Computed values

r²SCAN on HSE06 geometries predicts that a Hf–Hf defect pair (Hf(La)–Hf(La)) in hexagonal La2O3 (P-3m1) (charge +1, spin 1/2, about C1 symmetry, nucleus: La with 7 O at 2.39 to 2.63 Å, 4.01 Å from the atom with the most spin) (remark: this charge is never the stable one; the isotropic part lacks core polarization) has an isotropic hyperfine constant a_iso of ¹³⁹La of 19.0 MHz and a b(¹³⁹La) (A∥ = a_iso + 2b) of 0.55 MHz.